Calculated properties

When a neutral boron vacancy defect (VB) in CaCo3B2 (space group P6/mmm) (36-atom host supercell, chemical potentials taken from the elemental phases) is calculated with PET-OMat-S (machine-learned potential), the E_f is 1.99 eV.

When the (010) surface of Mo2AsS2 (space group P21/m) (6.3 Å film) is calculated with DFT-HSE06, the work function Φ is 4.88 eV.

When nitrogen-site arsenic (AsN) in ScZrN2 (space group R-3m) (1 out of 14) is calculated with DFT-PBEsol, the N(E) within ~0.4 eV of EF is 0.242 states/eV per atom.

When a GdTe2(100) slab (space group P4/nmm) (11.0 Å thick) is calculated with DFT-r2SCAN (remark: doubtful), the N(E) within ~0.2 eV of EF is 0.330 states/eV per atom and the degree of spin polarisation around EF is 9.23 %.

When Ba2Cu3Se2O2 (space group I4/mmm) is calculated with vdW-DF2 (remark: doubtful: it includes the strain energy of another functional's geometry), the formation energy per atom is -1.35 eV/atom.

When a neutral phosphorus vacancy defect (VP) (site 2 of 8) in GaAl7P8 (space group P3m1) (supercell size: 48 atoms) is calculated with DFT-r2SCAN, the net spin magnetic moment per cell is 1 μB and the maximum atom-resolved spin moment is 0.113 μB.

When calcium-site magnesium (MgCa) in CaCu3Se3 (space group R-3) (1 out of 4) is calculated with DFT-PBEsol, the N(E) within ~0.4 eV of EF is 0.584 states/eV per atom.

We ran SOGGA on a CoAl6Ge2(10-10) slab (space group P-62m) (5.7 Å thick) (remark: doubtful: it includes the strain energy of another functional's geometry) and found that its specific surface energy is 1.04 J/m2.

We ran r2SCAN+SOC on calcium-site lanthanum (LaCa) in tetragonal CaSi2 (1 out of 10) (remark: doubtful: it includes the strain energy of another functional's geometry) and found that its substitutional energy is -0.98 eV.

When Ba3CrN3 (space group P63/m) is calculated with WC, the N(E) within ~0.4 eV of EF is 0.223 states/eV per atom.

When Ta3TiNb10Pd2 (space group Pmmm) is calculated with DFT-PBEsol, the V/N is 17.0 Å3/atom.

We ran DFT-r2SCAN on the (10-10) surface of PtNi2Al3 (space group P-3m1) (10.8 Å film) and found that its mean distance to the closest neighbouring atom is 2.458 Å, its vertical distance between the film's topmost and bottommost nuclei is 9.665 Å and its minimum interatomic distance is 2.343 Å.